Calculated properties

crystal & space group & experiment & theory & result \\
\hline
AcScPuO$_{6}$ & P$\bar{3}$1c & - & r²SCAN & volume 15.7 Å³/atom \\
Mg$_{3}$Au$_{8}$ & C2/m & - & r²SCAN & states at Fermi level with spin-orbit coupling 0.26 per eV per atom \\
Ti2Pt2Ag & P4/mbm & - & r²SCAN & magnetisation 0.057 T; spin polarisation at Fermi level 35 % \\
ScTa2Ru5B2 & Cmmm & - & r²SCAN & mean interband ε2 from 800 to 2500 nm 14 \\
UP2O7 & P1, triclinic & UP2O7 (α, Pa-3): formation enthalpy -2852 kJ/mol, or -2.9559 eV/atom (298 K) & r2SCAN+U & formation energy -2.88 eV/atom \\
RbSbSe2 & P-1 & - & r2SCAN+rVV10 & energy above hull 0.0 meV/atom; cohesive energy 3.08 eV/atom; density 4.67 g/cm³; formation energy with spin-orbit coupling -0.815 eV/atom \\
Mg$_{3}$Rh$_{2}$Cu & P4/mmm & - & r²SCAN & volume 14.9 Å³/atom \\
KTiCl4 & C2/c & - & r2SCAN+U+rVV10 & mean spins with what they induce (Ti) 1 μB \\